DFT results

Ca3Ga2P4 in C2/c, holes | r2SCAN with spin–orbit coupling | S (900 K, doping 1e+18 cm⁻³) 535 μV/K | S (900 K, doping 1e+19 cm⁻³) 340 μV/K | S (900 K, doping 1e+20 cm⁻³) 166 μV/K | S (900 K, doping 1e+21 cm⁻³) 72 μV/K
hafnium disulfide in Fd-3m, cubic, p-type transport | r2SCAN with spin–orbit coupling (remark: The undoped crystal's own electrons and holes change the coefficient by 10 μV/K or more up to 10¹⁸ per cm³ at 900 K, and the second set's often at heavier doping and lower temperature too. Those values hang on the gap, and on giving electrons and holes the same relaxation time. r2SCAN usually makes a gap too narrow. HSE06 gives these bands a gap of 1.37 eV) | S (900 K, doping 1e+18 cm⁻³) 312 μV/K | S (900 K, doping 1e+19 cm⁻³) 520 μV/K | S (900 K, doping 1e+20 cm⁻³) 333 μV/K | S (900 K, doping 1e+21 cm⁻³) 161 μV/K
O<sub>2</sub>SSr<sub>2</sub>TeZn<sub>2</sub> in P3m1, trigonal, conduction electrons | r2SCAN with spin–orbit coupling (remark: The undoped crystal's own electrons and holes change the coefficient by 10 μV/K or more up to 10¹⁸ per cm³ at 900 K, and the second set's often at heavier doping and lower temperature too. Those values hang on the gap, and on giving electrons and holes the same relaxation time. r2SCAN usually makes a gap too narrow. HSE06 gives these bands a gap of 1.30 eV) | S (900 K, doping 1e+18 cm⁻³) -471 μV/K | S (900 K, doping 1e+19 cm⁻³) -304 μV/K | S (900 K, doping 1e+20 cm⁻³) -126 μV/K
indium oxyfluoride in Fddd, orthorhombic, p-type transport | r2SCAN with spin–orbit coupling | S (900 K, doping 1e+18 cm⁻³) 769 μV/K | S (900 K, doping 1e+19 cm⁻³) 571 μV/K | S (900 K, doping 1e+20 cm⁻³) 377 μV/K | S (900 K, doping 1e+21 cm⁻³) 202 μV/K
Cd<sub>4</sub>S<sub>3</sub>Te in R3m, rhombohedral, p-type transport | HSE06 with spin–orbit coupling | S (900 K, doping 1e+18 cm⁻³) -47 μV/K | S (900 K, doping 1e+19 cm⁻³) 244 μV/K | S (900 K, doping 1e+20 cm⁻³) 126 μV/K
H<sub>4</sub>MgNiSr in P2<sub>1</sub>3, cubic, conduction electrons | HSE06 with spin–orbit coupling | S (900 K, doping 1e+18 cm⁻³) -797 μV/K | S (900 K, doping 1e+19 cm⁻³) -599 μV/K | S (900 K, doping 1e+20 cm⁻³) -401 μV/K | S (900 K, doping 1e+21 cm⁻³) -202 μV/K
B<sub>2</sub>S<sub>6</sub>Sr<sub>3</sub> in C2/c, monoclinic, conduction electrons | r2SCAN with spin–orbit coupling | S (900 K, doping 1e+18 cm⁻³) -747 μV/K | S (900 K, doping 1e+19 cm⁻³) -549 μV/K | S (900 K, doping 1e+20 cm⁻³) -350 μV/K | S (900 K, doping 1e+21 cm⁻³) -154 μV/K
F<sub>6</sub>GaIn in R-3, rhombohedral, conduction electrons | r2SCAN with spin–orbit coupling | S (900 K, doping 1e+18 cm⁻³) -551 μV/K | S (900 K, doping 1e+19 cm⁻³) -354 μV/K | S (900 K, doping 1e+20 cm⁻³) -169 μV/K
Sr2ZnN2 in I4/mmm, electrons | HSE06 with spin–orbit coupling | S (900 K, doping 1e+18 cm⁻³) -651 μV/K | S (900 K, doping 1e+19 cm⁻³) -457 μV/K | S (900 K, doping 1e+20 cm⁻³) -288 μV/K | S (900 K, doping 1e+21 cm⁻³) -177 μV/K
NASICON-type sodium zirconium phosphate, conduction electrons | HSE06 with spin–orbit coupling (remark: The electrons are so heavy that they may hop rather than move in bands, which the calculation assumes) | S (900 K, doping 1e+18 cm⁻³) -815 μV/K | S (900 K, doping 1e+19 cm⁻³) -616 μV/K | S (900 K, doping 1e+20 cm⁻³) -418 μV/K | S (900 K, doping 1e+21 cm⁻³) -223 μV/K
LiPN2 in I-42d, holes | r2SCAN with spin–orbit coupling | S (900 K, doping 1e+18 cm⁻³) 825 μV/K | S (900 K, doping 1e+19 cm⁻³) 627 μV/K | S (900 K, doping 1e+20 cm⁻³) 430 μV/K | S (900 K, doping 1e+21 cm⁻³) 239 μV/K
calcium zinc arsenate hydroxide in P2<sub>1</sub>2<sub>1</sub>2<sub>1</sub>, orthorhombic, conduction electrons | r2SCAN with spin–orbit coupling | S (900 K, doping 1e+18 cm⁻³) -528 μV/K | S (900 K, doping 1e+19 cm⁻³) -331 μV/K | S (900 K, doping 1e+20 cm⁻³) -151 μV/K
Sc<sub>2</sub>Se<sub>4</sub>Zn in Fd-3m, cubic, p-type transport | HSE06 with spin–orbit coupling | S (900 K, doping 1e+18 cm⁻³) 528 μV/K | S (900 K, doping 1e+19 cm⁻³) 423 μV/K | S (900 K, doping 1e+20 cm⁻³) 233 μV/K | S (900 K, doping 1e+21 cm⁻³) 91 μV/K
AlInN<sub>2</sub> in I-42d, tetragonal, p-type transport | r2SCAN with spin–orbit coupling | S (900 K, doping 1e+18 cm⁻³) 830 μV/K | S (900 K, doping 1e+19 cm⁻³) 632 μV/K | S (900 K, doping 1e+20 cm⁻³) 435 μV/K | S (900 K, doping 1e+21 cm⁻³) 248 μV/K
BaSiZn in P6<sub>3</sub>/mmc, hexagonal, conduction electrons | r2SCAN with spin–orbit coupling (remark: The undoped crystal's own electrons and holes change the coefficient by 10 μV/K or more up to 10²¹ per cm³ at 300 K, up to 10²¹ at 600 K and up to 10²¹ at 900 K, and the second set's often at heavier doping and lower temperature too. Those values, of which some even have their sign reversed, hang on the overlap, and on giving electrons and holes the same relaxation time. r2SCAN can close a real gap. HSE06 gives these bands no gap) | S (900 K, doping 1e+18 cm⁻³) 2 μV/K | S (900 K, doping 1e+19 cm⁻³) 2 μV/K | S (900 K, doping 1e+20 cm⁻³) 1 μV/K | S (900 K, doping 1e+21 cm⁻³) -10 μV/K
tetragonal MoO<sub>6</sub>Sr<sub>2</sub>Zn, p-type transport | HSE06 with spin–orbit coupling | S (900 K, doping 1e+18 cm⁻³) 856 μV/K | S (900 K, doping 1e+19 cm⁻³) 658 μV/K | S (900 K, doping 1e+20 cm⁻³) 460 μV/K | S (900 K, doping 1e+21 cm⁻³) 264 μV/K